Calculations on dissolved Ag in Ni2Si [Pnma] (rich limits set by the pure elements or spontaneous vacancies, ignoring other compounds) with r2SCAN meta-GGA (remark: this method missed its lab check) yield a Q (V_Ni mechanism, equilibrium, Ni-rich, from the most stable site) of 3.30 eV and an equilibrium activation energy for diffusion by the Ni vacancy mechanism, relative to its most stable site (Si-rich limit) of 1.42 eV.
With optB86b-vdW on r2SCAN geometries, we obtain for Re impurity in trinickel silicide [Pm$\bar{3}$m, cubic] (chemical potentials bounded by the elemental phases or spontaneous vacancy formation, competing compounds not considered) (remark: the same calculation in r2SCAN missed its lab check) a Q (V_Ni mechanism, equilibrium, Ni-rich, from the most stable site) of 3.68 eV and an equilibrium activation energy for diffusion by the Ni vacancy mechanism, relative to its most stable site (Si-rich limit) of 1.85 eV.
With RPBE on r2SCAN geometries, we obtain for Si impurity in Ni$_2$Al$_3$ [P$\bar{3}$m1, trigonal] (chemical potentials bounded by the elemental phases or spontaneous vacancy formation, competing compounds not considered) (remark: the same calculation in r2SCAN missed its lab check; this route is in doubt) a Q (V_Ni mechanism, equilibrium, Ni-rich, from the most stable site) of 6.86 eV and an equilibrium activation energy for diffusion by the Ni vacancy mechanism, relative to its most stable site (Al-rich limit) of 2.89 eV.